1. bare Ru(0001), surface Ru atom (bonded to 9 Ru, and to O and C of the adsorbate; level with the adsorbate-free surface's top heavy atom) beside reacted tricarbonyl(2,3-dimethylbutadiene)ruthenium (split into C8H10O2Ru (on Ru) and CO (on Ru)), coverage 0.99 per nm²: r2SCAN ΔSCF on r2SCAN+rVV10 geometries (remark: its lab check passed, but had no case like this; other products may be lower) core-level Ru 3d5/2 binding energy (from the Fermi level, calibrated to one measured line) 279.86 eV, core-level Ru 3d5/2 binding-energy shift (relative to the substrate's own line) -0.13 eV, initial-state part of the Ru 3d5/2 shift (relative to the substrate's own line) -0.08 eV, final-state (screening) part of the Ru 3d5/2 shift (relative to the substrate's own line) -0.05 eV
2. bare RuAl(110) surface, surface Ru atom (bonded to 6 Al and 4 Ru, and to 2 C of the adsorbate; 0.2 Å above the adsorbate-free surface's top heavy atom) beside intact adsorbed NiCp2, coverage 1.00 per nm²: RPBE ΔSCF on r2SCAN+rVV10 geometries (remark: its lab check passed, but had no case like this; partly dissociated, with a bond stretched by over 18%; its calibration, in a metal, may not carry over) core-level Ru 3d5/2 binding energy (from the Fermi level, calibrated to one measured line) 278.96 eV